DFT results

When C replacing In in hexagonal indium mononitride (relaxed off-site C configuration, +1 charge state) is calculated with HSE06 (remark: from a small supercell, whose images affect the defect strongly; rough, as an atom is too loosely held to be harmonic), the C–N bond-stretching force constant (closest N atom among the neighbours of C and of its original site) is 14.4 eV/Å², the spring constant for stretching between carbon and each of the 2nd through 3rd closest nitrogen atoms adjacent to it or to its initial position is 11.9 eV/Å² and the stretching constant k(C–N) for the 4th nearest N among atoms neighboring C or its starting site is -0.4 eV/Å².